First-principles data

[r²SCAN ΔSCF on r²SCAN+rVV10 geometries] Mo(110), with half a layer of O in threefold hollows (2×1), surface Mo atom (bonded to H, O and 10 Mo; 1.2 Å below the adsorbate-free surface's top heavy atom) beside reacted MeSH (split into CH3S (on Mo) and H (on Mo)), coverage 0.89 per nm² (remark: its lab check passed, but had no case like this; other products may be lower): core-level Mo 3d5/2 binding energy (from the Fermi level, calibrated to one measured line) = 228.08 eV, core-level Mo 3d5/2 binding-energy shift (relative to the substrate's own line) = 0.18 eV, initial-state part of the Mo 3d5/2 shift (relative to the substrate's own line) = 0.28 eV, final-state (screening) part of the Mo 3d5/2 shift (relative to the substrate's own line) = -0.10 eV